{"formula": "Ga3Al2As5", "sg": "R3m", "case": "neutral Ga-on-As antisite (site 1 of 5), 40-atom cell", "xc": "LDA", "computed gap between filled and empty levels [eV]": 0.000}
{"formula": "vacancy-ordered double perovskite cesium hexachlorogermanate", "sg": "Fm-3m", "case": "Sn replacing Ge, substituted fraction x = 1/4", "xc": "PBEsol0", "computed gap between filled and empty levels [eV]": 4.328}
{"formula": "CuAu-I ordered InGaAs2", "case": "Sn replacing In, 25% Sn-doped", "xc": "GGA-PBE", "computed gap between filled and empty levels [eV]": 0.000}
{"formula": "In4NPAs2", "sg": "P1", "case": "neutral O interstitial, 32-atom host supercell", "xc": "GGA-PBEsol", "computed gap between filled and empty levels [eV]": 0.000}
{"formula": "In4AlP5 (indium aluminum phosphide)", "sg": "Cm", "case": "Ru replacing In (site 4 of 4), substituted fraction x = 1/12", "xc": "GGA-PBE", "computed gap between filled and empty levels [eV]": 0.000}
{"formula": "InGa2As3 (indium gallium arsenide)", "sg": "Pm", "case": "neutral O interstitial, 24-atom host supercell", "xc": "GGA-PBEsol", "computed gap between filled and empty levels [eV]": 0.113}
{"formula": "In2AlP3 (indium aluminum phosphide)", "sg": "P3m1", "case": "neutral native In interstitial, 24-atom host supercell", "xc": "GGA-PBEsol", "computed gap between filled and empty levels [eV]": 0.000}
{"formula": "silver copper sulfide (AgCuS)", "sg": "Cmcm", "case": "Cd replacing Ag, substituted fraction x = 1/8", "xc": "GGA-PBEsol", "computed gap between filled and empty levels [eV]": 0.000}
{"formula": "InGaO3", "sg": "R3c", "case": "Zn substituting for Ga, 25% Zn", "xc": "PBE0+D3(BJ)", "computed gap between filled and empty levels [eV]": 0.000, "net spin moment of the cell [μB]": 1, "largest spin moment on one atom [μB]": 0.204}
{"formula": "In3GaP3Sb", "sg": "Pm", "case": "neutral P vacancy (next to 4 In), 32-atom cell", "xc": "PBE+D3(BJ)", "computed gap between filled and empty levels [eV]": 0.000}
{"formula": "Al6As3SbP2", "sg": "Cm", "case": "neutral Al vacancy (site 1 of 4), 36-atom cell", "xc": "HSE06", "computed gap between filled and empty levels [eV]": 0.000}
{"formula": "In3GaTeSe3", "sg": "P3m1", "xc": "LDA", "computed gap between filled and empty levels [eV]": 0.095}
{"formula": "In2AlN3", "sg": "P3m1", "case": "C substituting for N (site 1 of 6), 16.7% C", "xc": "HSE06", "computed gap between filled and empty levels [eV]": 0.000}
{"formula": "Na6AsPS8", "sg": "P-4", "case": "neutral antisite As on the S sublattice (next to 1 P), 32-atom host supercell", "xc": "HSE06@PBE", "computed gap between filled and empty levels [eV]": 0.846, "net spin moment of the cell [μB]": 1, "largest spin moment on one atom [μB]": 0.263}
{"formula": "chalcopyrite copper gallium telluride", "case": "(001) biaxial strain, ε∥ = +1.6%", "xc": "GGA-PBE", "computed gap between filled and empty levels [eV]": 0.077}
{"formula": "Ge9Si", "sg": "R3m", "xc": "GFN1-xTB (tight binding)", "computed gap between filled and empty levels [eV]": 0.053}
{"formula": "Pb4SeTe3", "sg": "R-3m", "case": "neutral Se vacancy, 32-atom host supercell", "xc": "LDA", "computed gap between filled and empty levels [eV]": 0.000}
{"formula": "TaNbSb2 (tantalum niobium antimonide)", "sg": "Imm2", "xc": "LAK", "computed gap between filled and empty levels [eV]": 0.000}
{"formula": "Al2Ga2PSb3", "sg": "Amm2", "case": "neutral antisite Ga on the Al sublattice (next to 2 P and 2 Sb), 32-atom host supercell", "xc": "GGA-PBEsol", "computed gap between filled and empty levels [eV]": 0.021}
{"formula": "Ge2STe", "sg": "Pm", "xc": "vdW-DF-cx", "computed gap between filled and empty levels [eV]": 0.000}
{"formula": "W3MoS8 (tungsten molybdenum sulfide)", "sg": "Pmm2", "case": "neutral antisite S on the W sublattice (site 2 of 3), 24-atom host supercell", "xc": "PBE0", "computed gap between filled and empty levels [eV]": 1.094}
{"formula": "KLiTe (potassium lithium telluride)", "sg": "P4/nmm", "case": "Co replacing Li, doped with 12.5% cobalt and biaxially strained by +1.5% in the (001) plane", "xc": "HSE06", "computed gap between filled and empty levels [eV]": 1.170, "net spin moment of the cell [μB]": 2, "largest spin moment on one atom [μB]": 1.913}
{"formula": "ZrTiS4 (zirconium titanium sulfide)", "sg": "P-3m1", "xc": "rVV10", "computed gap between filled and empty levels [eV]": 0.048}
{"formula": "Zn3Si2GeN6", "sg": "P31m", "xc": "WC", "computed gap between filled and empty levels [eV]": 0.229}